Computed values

r2SCAN+U run on Ce1 Mn1 O3 (Pnma) finished: calculated density = 6.59 g/cm3, decomposition energy (negative if stable) = 49 meV atom⁻¹, DOS(EF) = 0.56 per eV per atom
r2SCAN run on Al1 Ni2 Sc1 (P6_3/mmc) finished: calculated density = 5.48 g/cm3, decomposition energy (negative if stable) = 38 meV atom⁻¹, cohesive energy of the solid = 4.80 eV per atom, DOS(EF) = 0.80 per eV per atom
r2SCAN run on MgSi5 (Cmcm) finished: calculated density = 2.23 g/cm3, decomposition energy (negative if stable) = 75 meV atom⁻¹, cohesive energy of the solid = 4.15 eV per atom
r2SCAN+U run on InGaV2O6 (Pnma) finished: calculated density = 5.58 g/cm3, decomposition energy (negative if stable) = 44 meV atom⁻¹
r2SCAN+U run on O6 Ti1 W2 (P4_2/mnm) finished: calculated density = 8.38 g/cm3, decomposition energy (negative if stable) = 15 meV atom⁻¹
r2SCAN run on Mo1 O1 (C2/m) finished: calculated density = 7.94 g/cm3, decomposition energy (negative if stable) = 99 meV atom⁻¹, cohesive energy of the solid = 5.72 eV per atom
r2SCAN run on C1 N2 Ti2 V1 (I4/mmm) finished: calculated density = 5.51 g/cm3, decomposition energy (negative if stable) = 31 meV atom⁻¹, cohesive energy of the solid = 6.67 eV per atom, DOS(EF) = 0.32 per eV per atom
r2SCAN run on Ru3GaGe2 (P4/mmm) finished: calculated density = 10.59 g/cm3, decomposition energy (negative if stable) = 8 meV atom⁻¹, cohesive energy of the solid = 5.20 eV per atom, DOS(EF) = 0.26 per eV per atom
r2SCAN+rVV10 run on Fe1 H2 Mg2 O5 (P6_3/mmc) finished: calculated density = 3.42 g/cm3, decomposition energy (negative if stable) = 29 meV atom⁻¹, cohesive energy of the solid = 4.72 eV per atom
r2SCAN run on MnCo2Rh (F-43m) finished: calculated density = 9.04 g/cm3, decomposition energy (negative if stable) = 125 meV atom⁻¹, cohesive energy of the solid = 4.60 eV per atom, DOS(EF) = 0.92 per eV per atom
r2SCAN run on Al9 Co2 Fe8 Si1 (P4/m) finished: calculated density = 5.71 g/cm3, decomposition energy (negative if stable) = 50 meV atom⁻¹, cohesive energy of the solid = 4.45 eV per atom, DOS(EF) = 0.27 per eV per atom
r2SCAN+U run on I6 In1 Ni1 Tl1 (P-1) finished: calculated density = 4.74 g/cm3, decomposition energy (negative if stable) = 16 meV atom⁻¹